We ran DFT-r2SCAN on the (Zn_Al + C_Al) complex in α-aluminium oxide (minimum-energy configuration at every charge state) (remark: the supercell may bias an open shell's anisotropy; not checked against measurements) and found that its gradient of formation energy against tensile biaxial strain, (001) plane, charge +1, p-type limit (EF at VBM) is 37 meV/%, its strain sensitivity of the defect formation energy under [100] uniaxial tensile stress, signed minimum over orientations (q = +1, Fermi level at VBM) is 9 meV/% and its maximum strain derivative of the defect formation energy over orientations, uniaxial tension along [100], charge state +1, Fermi level at the VBM is 19 meV/%.